Calculated properties

vacancy of B beside O on N's site in free-standing monolayer h-BN | HSE06 hybrid DFT (remark: such sites, shapes and spins missed their lab check) | nearest-neighbor O–B distance in charge state -2 1.36 Å | net Bader charge of O in the -2 charge state -1.61 e